Computed values

Within HSE06, Zr on Si's site in 3C-SiC in F-43m (neutral) (remark: from a small supercell, whose images affect the defect strongly) is found to have a Zr self-force constant (same in all directions) of 26.5 eV/Å². Zr_B in zincblende boron phosphide (charge +1, Zr relaxed off the site) was studied in r2SCAN, where its smallest eigenvalue of the on-site force-constant matrix of Zr equals 10.6 eV/Å², its intermediate principal value of the onsite force-constant tensor Φii of the zirconium atom equals 29.6 eV/Å² and its Zr self-force constant along the stiffest principal axis equals 29.6 eV/Å². Within r2SCAN, Zr_Al in aluminum nitride (AlN) (neutral, 1 unpaired electron) (remark: the force constants are rough) is found to have a smallest eigenvalue of the on-site force-constant matrix of Zr of 14.2 eV/Å², an intermediate principal value of the onsite force-constant tensor Φii of the zirconium atom of 15.8 eV/Å² and a Zr self-force constant along the stiffest principal axis of 24.0 eV/Å². Within PBEsol, baddeleyite (zirconia) is found to have a smallest eigenvalue of the on-site force-constant matrix of Zr of 21.0 eV/Å², an intermediate principal value of the onsite force-constant tensor Φii of the zirconium atom of 22.5 eV/Å² and a Zr self-force constant along the stiffest principal axis of 22.7 eV/Å². Zr_Ga in gallium nitride (GaN) (charge +1) was studied in PBEsol (remark: from a small supercell, whose images affect the defect strongly), where its smallest eigenvalue of the on-site force-constant matrix of Zr equals 23.5 eV/Å², its intermediate principal value of the onsite force-constant tensor Φii of the zirconium atom equals 27.6 eV/Å² and its Zr self-force constant along the stiffest principal axis equals 27.6 eV/Å². Within r2SCAN, Zr_Ga in gallium arsenide (GaAs) (charge +1) is found to have a Zr self-force constant (same in all directions) of 13.0 eV/Å². Zr_In in indium arsenide (InAs) (charge +1) was studied in r2SCAN (remark: the host's gap nearly or wholly closes in this functional), where its Zr self-force constant (same in all directions) equals 11.8 eV/Å².